Calculated properties

ordered Zr0.4Ti0.6N (space group C2/m), under 1.5 GPa / DFT-PBEsol / volume: 10.3 Å3/atom
ordered Sn0.5Ge2.5N4 (space group R-3m), +1% [1-100] uniaxial strain / PET-OMat-S (machine-learned potential) / energy relative to the unstrained structure: 1.171 meV/atom / tension-positive uniaxial stress: 3.482 GPa